G0W0@ωB97X-D3(BJ)//ωB97X-D3(BJ) gives gaseous PtF5 (name: platinum pentafluoride) (remark: not checked against measurements) a binding energy of occupied level 7, counted from the highest, with levels of like energy grouped of 15.9 eV, a binding energy of occupied level 8, counted from the highest, with levels of like energy grouped of 16.4 eV, a binding energy of occupied level 9, counted from the highest, with levels of like energy grouped of 16.7 eV, a binding energy of occupied level 10, counted from the highest, with levels of like energy grouped of 18.1 eV, a binding energy of occupied level 11, counted from the highest, with levels of like energy grouped of 18.2 eV and a binding energy of occupied level 12, counted from the highest, with levels of like energy grouped of 19.0 eV.